First-principles data

[r2SCAN+rVV10] Sr2BiSnSe5 (space group Cmc21): mean Sr Bader volume = 20.3 Å³, mean Bi Bader volume = 24.6 Å³, mean Sn Bader volume = 21.4 Å³, mean Se Bader volume = 34.4 Å³
[r2SCAN+rVV10] Nb2WS6 (space group C2/m): mean W Bader volume = 13.6 Å³, mean Nb Bader volume = 11.7 Å³, mean S Bader volume = 23.0 Å³
[r²SCAN] DyNiC2 (space group Amm2): mean Dy Bader volume = 14.5 Å³, mean Ni Bader volume = 12.3 Å³, mean C Bader volume = 10.6 Å³
[r²SCAN] ZnGa4 (space group P4/mmm): mean Zn Bader volume = 14.7 Å³, mean Ga Bader volume = 19.5 Å³
[r²SCAN] In2Mo2O7(SeO3)2·H2O (space group C2/c): mean In Bader volume = 11.7 Å³, mean Mo Bader volume = 9.5 Å³, mean H Bader volume = 1.9 Å³, mean Se Bader volume = 16.9 Å³, mean O Bader volume = 15.0 Å³
[r²SCAN] Zr3Ir2PdIn2Al (space group Amm2): mean Zr Bader volume = 14.0 Å³, mean Ir Bader volume = 26.8 Å³, mean Pd Bader volume = 23.3 Å³, mean In Bader volume = 19.8 Å³, mean Al Bader volume = 8.4 Å³
[r2SCAN+rVV10] C8H28Cl8N4O2Sn (space group P-1): mean N Bader volume = 10.5 Å³, mean H Bader volume = 4.1 Å³, mean Sn Bader volume = 12.4 Å³, mean C Bader volume = 7.6 Å³, mean O Bader volume = 18.5 Å³, mean Cl Bader volume = 31.0 Å³
[r²SCAN] Cs3O(NO2) (space group I4cm): mean Cs Bader volume = 37.4 Å³, mean N Bader volume = 13.7 Å³, mean O Bader volume = 18.3 Å³
[r2SCAN+rVV10] B2S2O9 (space group C2): mean B Bader volume = 1.1 Å³, mean S Bader volume = 3.5 Å³, mean O Bader volume = 14.1 Å³
[r²SCAN] CaPd5Sn3 (space group Cmcm): mean Ca Bader volume = 16.4 Å³, mean Pd Bader volume = 20.5 Å³, mean Sn Bader volume = 22.9 Å³
[r²SCAN] Sc2AgSe (space group Cmcm): mean Sc Bader volume = 12.1 Å³, mean Ag Bader volume = 29.0 Å³, mean Se Bader volume = 29.4 Å³
[r²SCAN] TiTaCrRh (space group F-43m): mean Ti Bader volume = 9.6 Å³, mean Ta Bader volume = 15.1 Å³, mean Cr Bader volume = 13.9 Å³, mean Rh Bader volume = 20.1 Å³
[r²SCAN] LaY5Cu4 (space group P4/mmm): mean La Bader volume = 39.1 Å³, mean Y Bader volume = 18.9 Å³, mean Cu Bader volume = 25.9 Å³
[r2SCAN+rVV10] CsLi2TeI (space group I4mm): mean Cs Bader volume = 40.6 Å³, mean Li Bader volume = 4.1 Å³, mean Te Bader volume = 59.5 Å³, mean I Bader volume = 56.8 Å³
[r2SCAN+rVV10] ordered NaBr0.8Cl0.2 (space group Immm): mean Na Bader volume = 9.4 Å³, mean Br Bader volume = 41.2 Å³, mean Cl Bader volume = 36.5 Å³
[r²SCAN] Ca2Rh (space group C2/m): mean Ca Bader volume = 18.0 Å³, mean Rh Bader volume = 44.2 Å³
[r²SCAN] ScOsH5 (space group Cmcm): mean Sc Bader volume = 10.1 Å³, mean Os Bader volume = 17.0 Å³, mean H Bader volume = 5.4 Å³
[r2SCAN+U+rVV10] MnZrF6·5H2O (space group C2): mean Mn Bader volume = 10.3 Å³, mean Zr Bader volume = 9.2 Å³, mean O Bader volume = 18.1 Å³, mean H Bader volume = 1.6 Å³, mean F Bader volume = 13.9 Å³
[r²SCAN] Cu5Ga6 (space group Immm): mean Cu Bader volume = 12.9 Å³, mean Ga Bader volume = 15.0 Å³
[r2SCAN+rVV10] Ba2CdO2I2 (space group C2/m): mean Ba Bader volume = 26.5 Å³, mean Cd Bader volume = 19.4 Å³, mean O Bader volume = 16.5 Å³, mean I Bader volume = 46.1 Å³
[r²SCAN] Zr6AgO (space group P-1): mean Zr Bader volume = 20.5 Å³, mean Ag Bader volume = 26.3 Å³, mean O Bader volume = 10.5 Å³
[r²SCAN] MgGeO3 (space group Pbca): mean Mg Bader volume = 4.7 Å³, mean Ge Bader volume = 7.8 Å³, mean O Bader volume = 14.6 Å³
[r²SCAN] Ba2Rh3AgSn4 (space group P-4m2): mean Ba Bader volume = 25.7 Å³, mean Rh Bader volume = 24.3 Å³, mean Ag Bader volume = 22.0 Å³, mean Sn Bader volume = 23.7 Å³
[r2SCAN+U] AgNiFeF6 (space group P-31c): mean Ag Bader volume = 20.1 Å³, mean Ni Bader volume = 8.9 Å³, mean Fe Bader volume = 7.3 Å³, mean F Bader volume = 14.4 Å³